Calculated properties

Within WC, argutite (GeO2) is found to have a lowest optical phonon at the zone centre (negative if imaginary) of 102.7 cm⁻¹.
Within DFT (r2SCAN), Li3Ag3Sn2 (R3m) (+1% uniaxial strain along [1-100], other dimensions held) is found to have a density of states within about 0.2 eV of the Fermi level of 0.246 states/eV per atom, an energy relative to the unstrained cell of 0.433 meV/atom and a uniaxial stress, positive in tension of 1.047 GPa.